Simulation summary

| Formula | Space group | Case | Theory | Remark | Result |
|---|---|---|---|---|---|
| ordered Mg0.5Zn0.5S0.75Se0.25 | Pm | point defect V_S× (site 3 of 3), 32-atom cell, from the pure elements | r2SCAN meta-GGA | - | formation energy E_f 4.29 eV |
| InSiS3 | - | sheet | HSE12 | - | calculated maximum bandgap in the neighbourhood of the Fermi energy 2.735 eV; calculated HOMO-LUMO energy gap ΔE_HL 2.735 eV |
| Na3LiO4 | Cm | - | r2SCAN meta-GGA | - | average distance d_avg from Li to the 5 nearest atoms 2.211 Å; average distance d_avg from Na to the 5 nearest atoms 2.285 Å |
| LaAlSi2 | P-3m1 | (11-20) surface, 4.2 Å film | HISS+SOC | doubtful: it includes the strain energy of another functional's geometry | surface energy γ 1.05 J/m^2 |